Computed values

Q: What does r2SCAN+rVV10 give for a surface O atom (bonded to 2 Ga, and to Ti of the adsorbate; 1.6 Å below the adsorbate-free surface's top heavy atom) beside the adsorbed product of the step O-H* + Ti(NMe2)4 → O-Ti(NMe2)3* + HNMe2 on hydroxyl-terminated beta-Ga₂O₃ (010) surface carrying 5.8 OH/nm² at terminal sites and 5.8 OH/nm² at bridging sites (at a coverage of 0.73/nm²) (remark: the product may have lower forms)?
A: The shortest bond length O-Ga is 1.83 Å, the longest bond length O-Ga is 1.95 Å and the bond length O-Ti (to the adsorbate) is 2.08 Å.